Simulation summary

| compound | symmetry | case | theory | remark | result |
|---|---|---|---|---|---|
| Cu-Ir compound CuIr₇ | Fm3̄m | under biaxial strain of -3% in the (001) plane | HISS+SOC | - | computed band gap 0.00 eV |
| hafnium platinum selenide (HfPt₂Se₆) | C2/m | - | DFT (r2SCAN) | doubtful: it includes the strain energy of another functional's geometry | ΔHf -0.78 eV/atom |